Simulation summary

Compound	System	Method	Remark	Frozen-atom removal energy (to take neutral SiF far away with every atom frozen) [eV]
slab of Si(100)-(2×1) with each dimer atom capped by one Cl and 6.8 caps per nm² subsequently exchanged for F	recoil ejection of SiF from the surface, center-of-mass impulse on SiF along the outward normal, with its Si atom 1.51 Å below the highest atom and 3 Si-Si bonds to the substrate, cell area 1.18 nm², T = 0 K	DFT (r2SCAN)	this method missed its lab check on differences between elements' cohesive energies	6.23